Simulation summary

1. ordered Na0.5Rb0.5O (Imm2): DFT (r2SCAN) electron band mass 0.72 mₑ
2. Pt2Se2ClF3 (P1): r2SCAN+rVV10 (remark: doubtful) electron band mass 0.84 mₑ
3. Pb4CdSTe4 (R-3m): MS-PBEl electron band mass 0.18 mₑ
4. Li2SrSnTe3Se (Cm): DFT (r2SCAN) electron band mass 0.35 mₑ
5. CsKRb2Li4Te4 (I4mm): rev-vdW-DF2 electron band mass 0.24 mₑ
6. potassium barium tungsten oxide (K2BaW2O8) (R-3m): DFT (r2SCAN) electron band mass 0.50 mₑ
7. BNbO4 (F-43m): DFT (LDA) (remark: doubtful) electron band mass 2.64 mₑ
8. Ca4NAsTe (Cmcm): DFT-PBEsol electron band mass 0.30 mₑ
9. Te4AsP3Cl4 (P3m1): PBEsol+D3 (remark: doubtful: it relaxed to a cell whose proportions differ from the given one's by over 8%) electron band mass 0.18 mₑ
10. Ba2AlGa3Te8 (P-42m): HISS electron band mass 0.27 mₑ
11. Li2Sc2Se3Te (C2): DFT (LDA) electron band mass 1.03 mₑ
12. Al4BNP4 (R3m): DFT (r2SCAN) electron band mass 0.27 mₑ
13. ordered Sn0.5Si0.5S2 (I-4): DFT (r2SCAN) (remark: doubtful) electron band mass 0.51 mₑ
14. Be2Zn2SeS3 (C2): hybrid DFT (HSE06) electron band mass 0.37 mₑ
15. lithium barium copper arsenide (LiBa2CuAs2) (P-6m2): DFT (LDA) (remark: doubtful: the gap is so narrow that the bands may be inverted) electron band mass 0.05 mₑ
16. Zn4CdS3Te2 (P1): DFT (r2SCAN) electron band mass 0.15 mₑ
17. Rb6ICl5 (P-62m): DFT (r2SCAN) electron band mass 0.42 mₑ
18. Al4AsSb3 (P3m1): DFT (r2SCAN) electron band mass 0.14 mₑ
19. potassium sodium sulfide (KNaS) (P63/mmc): DFT (r2SCAN) electron band mass 0.31 mₑ
20. rubidium yttrium bismuth telluride (Rb2YBiTe4) (P2/m): DFT-PBEsol (remark: doubtful) electron band mass 0.21 mₑ
21. intermetallic ZrRhBi (F-43m): MS0 electron band mass 1.56 mₑ
22. BiSbSe2Te (P21/m): HSE06+D3(BJ) electron band mass 0.13 mₑ
23. SrCu2SiSSe3 (P1): hybrid DFT (HSE06) electron band mass 0.41 mₑ
24. HgIn2Te3Se (Cm): DFT (r2SCAN) electron band mass 0.11 mₑ